Q: What does DFT-HSE06 give for an O atom (bonded to 1 B at 1.37 Å and 1 Si at 1.68 Å with an angle of 150°; bonded to the added B; 0.7 Å into the amorphous Si4O5N2 from the interface) at a Si dangling bond (backed by two N and one O) with B in place of the Si (charge 0; 1.6 Å into the amorphous Si4O5N2 from the interface) in a stack of Si4O5N2 on Si(001) (remark: one small model of the interface)?
A: The intrinsic-atomic-orbital (IAO) charge of O (ground state) is -0.64 e.

Task: estimate the r²SCAN-D4//ωB97X-D3(BJ) result for the gas-phase DI channel e⁻ + CuCl(OH) → 2e⁻ + Cu(OH)⁺ + Cl (remark: not checked against measurements).
Answer: thermochemical threshold energy at 0 K 12.78 eV

Task: estimate the DFT-r2SCAN result for boron incorporated on the magnesium sublattice in rock-salt MgO (defect charge -1, B relaxes away from the ideal site).
Answer: on-site force constant of B (softest direction) 8.3 eV/Å², on-site force constant of B (intermediate direction) 8.3 eV/Å² and on-site force constant of B (stiffest direction) 23.5 eV/Å²

Q: What does harmonic transition-state theory on optB88-vdW//rev-vdW-DF2 give for the splitting of adsorbed BHN(C(CH3)(NCH3))(CH3) into surface-bound BH and N,N'-dimethylacetamidinate fragments on the (10-15) face of ruthenium (Me-amd: N,N'-dimethylacetamidinate) (remark: the same calculation in rev-vdW-DF2 missed its lab check on barriers; a bond is so stretched that an adsorbate may be little more than its pieces; the barrier may be far too high, as the path may not begin at the reactant's lowest pose)?
A: The log10 of the forward rate constant in s⁻¹ (200 °C) is 6.4, the log10 of the forward rate constant in s⁻¹ (300 °C) is 7.5 and the log10 of the forward rate constant in s⁻¹ (400 °C) is 8.2.

Task: estimate the DLPNO-CCSD(T)/CBS//B3LYP-D4 plus ωB97M-V/SMD solvation result for the aqueous cleavage of the Si-N bond of Si(NH2)3-NHSiH3 (a cluster model of silicon nitride) by HF with H3O⁺ (3 further explicit waters, etchant at 1 mol/L, its parts already together, associative path) (remark: this method missed its lab check; in ωB97M-V/SMD it lies below a neighboring minimum, so is no barrier from that side).
Answer: Gibbs energy of the fourth transition state relative to the separated reactants (H transfer, 25 °C) -115.5 kJ/mol

Task: estimate the LAK on r²SCAN geometries result for an In atom (neighbours O at 2.05, 2.09, 2.10 and 2.16 Å; H at 2.25 Å; nearest metal Ga at 3.23 Å; 2.25 Å from the defect) at an O vacancy holding one H (charge 0; as H on metal; the missing O was bonded to 2 In and 1 Ga; nearest metals Ga at 1.6 Å, In at 2.3 Å, In at 3.2 Å, Ga at 3.3 Å and In at 3.6 Å) in reduced-density amorphous InGaZnO4 (ρ = 4.75 g cm⁻³) (remark: not checked against measurements; a learned potential made the glass; the isotropic part lacks core polarization; this form is never the stable one in HSE06).
Answer: isotropic ¹¹⁵In hyperfine coupling 267 MHz, principal ¹¹⁵In hyperfine value (smallest in size) 260 MHz, principal ¹¹⁵In hyperfine value (middle in size) 260 MHz and principal ¹¹⁵In hyperfine value (largest in size) 280 MHz

Q: What does rev-vdW-DF2 on r²SCAN+rVV10 geometries give for one NH3 molecule in a-BN (sp²) (in the ring of 8 B and 8 N forming one cell's limiting constriction, whose centre lies 2.24 Å from the nearest atom of the undistorted network, shortest contact 2.07 Å for H···N) (remark: not checked against measurements; the glass is a bond-switching model; for the intact gas, which may also react with the glass; a lower path may be missing)?
A: The barrier to permeation (highest point of the easiest path through the glass, relative to the free gas) is 1.44 eV and the barrier to diffusion (highest point of the easiest path through the glass, relative to the lowest site) is 3.07 eV.

Q: What does rev-vdW-DF2//r²SCAN+rVV10 give for the etch step *HfF + HF(g) → *HfF-F + H (on 1 O) (HF splitting its H-F bond; once the site has reacted with 1 HF) on bare monoclinic HfO2(001) (1.06 nm² cell) (remark: not checked against measurements; the surface is metastable, as it has a lower form)?
A: The adsorption energy before reaction (negative if bound) is -0.32 eV and the reaction energy (from the separated reactants to the product) is -2.29 eV.

Q: What does RPBE//rev-vdW-DF2 give for the loss of one H atom from adsorbed CH3CCH to the Mo(321) surface, leaving CH3CC* and H* (remark: not checked against measurements)?
A: The reaction energy (each species adsorbed separately) is -0.18 eV.

Task: estimate the DFT (LDA) result for rutile TiO2 with 1 Mg for Ti and 1 O vacancy in 8 formula units (lowest arrangement found, (001) film at +2% biaxial strain, space group Cm, the ideal rutile cell's axes a ≤ b) (remark: the same calculation in r2SCAN+rVV10 missed its lab check; functionals disagree on whether it's polar; r2SCAN+rVV10 missed a lab check of how strain shifts anatase's soft mode; undoped rutile TiO2 comes out much too soft).
Answer: soft-mode frequency along a 82 cm-1, soft-mode frequency along b 82 cm-1, soft-mode frequency along c 98 cm-1, soft-mode share of the ionic permittivity along a 0.21, soft-mode share of the ionic permittivity along b 0.21 and soft-mode share of the ionic permittivity along c 0.14

Task: estimate the DFT-r2SCAN result for tantalum interstitial migration in 4H-SiC (path: the lowest for long-range travel within one plane, charge 0) (remark: not checked against measurements).
Answer: migration barrier 1.98 eV

Q: What does DFT-HSE06 give for copper incorporated on the aluminum sublattice in α-Al2O3 [R-3c]?
A: The distance from the Cu atom to its nearest neighbour, O (charge +1) is 1.85 Å, the displacement of the Cu atom from the lattice site (charge +1) is 0.07 Å, the distance from the Cu atom to its nearest neighbour, O (charge 0) is 1.92 Å, the displacement of the Cu atom from the lattice site (charge 0) is 0.02 Å, the distance from the Cu atom to its nearest neighbour, O (charge -1) is 1.90 Å and the displacement of the Cu atom from the lattice site (charge -1) is 0.09 Å.

Task: estimate the r²SCAN ΔSCF on r²SCAN+rVV10 geometries result for an O atom (in C5MoO5; bonded to C, and to 2 W of the surface) of the adsorbed product of the step Mo(CO)6 → Mo(CO)5* + CO* on bare (110)-oriented tungsten surface (adsorbate coverage of 0.88 per nm²) (remark: its lab check passed, but had no case like this; the product may have lower forms).
Answer: core-level O 1s binding energy (from the Fermi level, calibrated to one measured line) 531.39 eV

Task: estimate the r²SCAN ΔSCF on HSE06 geometries result for a Si atom (bonded to 1 O at 1.61 Å, 1 N at 1.78 Å and 2 Si at 2.32 to 2.40 Å; 1.8 Å from the defect's centre; 0.7 Å into the Si from the interface) at an N dangling bond (backed by two Si) (charge +1; 0.2 Å into the Si from the interface) in a stack of SiO2/Si(110) structure after nitridation (remark: atoms' shifts narrowly missed their lab check; one small model of the interface; the defect has rebonded away from its first site; a final state kept from drawing electrons into an empty level; the frozen core made Si's shifts 12% too large in test molecules).
Answer: core-level Si 2p binding-energy shift (relative to the mean line inside the Si without the defect) 1.94 eV

Q: What does rev-vdW-DF2 give for the loss of one H atom from adsorbed CH3CH(CH2)OH to the Ni(111) surface, leaving CH3C(CH2)OH* and H* (remark: this method missed its lab check)?
A: The activation barrier from the adsorbed reactant is 0.32 eV.

Q: What does ωB97X-D3(BJ) give for gaseous NiHI(PF3)3?
A: The dipole moment is 2.45 D.

Task: estimate the r²SCAN+rVV10//rev-vdW-DF2 result for the loss of one F atom from adsorbed IrF5 to the Ir(111) surface, leaving IrF4* and F* (remark: the same calculation in rev-vdW-DF2 missed its lab check; further bonds break past the saddle).
Answer: activation barrier from the adsorbed reactant 0.50 eV

Q: What does TASK on r²SCAN+rVV10 geometries give for Nb-doped 2H-MoS2 (P63/mmc) with 2% of Mo sites substituted (3.7×10²⁰ cm⁻³) (layered crystal in bulk form, neutral dopant superlattice, r2SCAN+rVV10 cell parameters of the undoped host, SOC excluded) (remark: not checked against measurements)?
A: The Fermi level below the valence band edge is 0.233 eV and the Fermi level below the conduction band edge is 1.428 eV.

Q: What does RPBE//rev-vdW-DF2 give for CH2NH2(a) → CH2NH(a) + H(a) on CoAl(110)-Al/Co (remark: not checked against measurements)?
A: The reaction energy (each species adsorbed separately) is -0.62 eV.

Q: What does DFT-r2SCAN give for an O atom (bonded to 4 Zn at 1.95 to 2.00 Å) in amorphous Ga-Zn oxide (Ga:Zn = 1:5) (defect-free, quenched sample 2) (remark: such values missed their lab check; a learned potential made the glass; the sign means little, as η is near 1)?
A: The quadrupole coupling C_Q of ¹⁷O is -1.80 MHz and the field-gradient asymmetry η is 0.94.

Q: What does ωB97M-V//ωB97X-D3(BJ) give for the product complex of the gas-phase reaction CH3CH2SH + Si(OH)3(Si(OH)3) → SiH(OH)3 + Si(OH)3(SCH2CH3) (singlet; second reactant: a molecular model of an oxygen vacancy, which is an Si-Si bond; surface modeled: silica) (remark: not checked against measurements)?
A: The enthalpy at 298 K relative to the separated reactants is -127.7 kJ/mol.

Q: What does r²SCAN+rVV10//rev-vdW-DF2 give for RuF3 adsorbed on Al-terminated RuAl(100) (remark: the same calculation in rev-vdW-DF2 missed its lab check on binding energies; some starts fell apart, so it may be short-lived)?
A: The harmonic free energy of adsorption at 10 Pa (200 °C) is -4.78 eV, the harmonic free energy of adsorption at 10 Pa (300 °C) is -4.47 eV and the harmonic free energy of adsorption at 10 Pa (400 °C) is -4.17 eV.

Q: What does DFT-r2SCAN give for one added water molecule (whole or as two hydroxyls) in amorphous In-Ga oxide (In:Ga = 1:2) (averaged over sites bordering voids) (remark: a learned potential made the glass; not checked against measurements, and a related check on crystals missed)?
A: The energy as two hydroxyls less that as the whole molecule is -0.82 eV.

Q: What does CCSD(T)//PBE0-D3(BJ) give for the gas-phase reaction AlH2(iBu) → AlH + isobutane (remark: not checked against measurements)?
A: The activation enthalpy at 298 K (one step) is 293.2 kJ/mol.